{"formula": "w-AlN", "case": "Al-site B adjacent to a vacancy on the Al sublattice, charge -1, spin 1, about C1 symmetry, nucleus: Al with 4 N at 1.88 to 1.94 Å, 1.94 Å from the atom with the most spin", "xc": "DFT-HSE06", "remark": "the isotropic part lacks core polarization", "isotropic ²⁷Al hyperfine coupling a [MHz]": -13.9, "axial ²⁷Al hyperfine coupling b (A∥ = a + 2b) [MHz]": 0.36}
{"formula": "theta-Al2O3", "case": "O-site N adjacent to a vacancy on the Al sublattice, charge +3, spin 1/2, on the Al site with 4 O at a mean 1.77 Å and the O site with 3 Al at a mean 1.83 Å, about Cs symmetry, nucleus: Al with 6 O at 1.82 to 2.17 Å, 3.08 Å from the atom with the most spin", "xc": "DFT-HSE06", "remark": "the isotropic part lacks core polarization", "isotropic ²⁷Al hyperfine coupling a [MHz]": 4.70, "axial ²⁷Al hyperfine coupling b (A∥ = a + 2b) [MHz]": 1.11}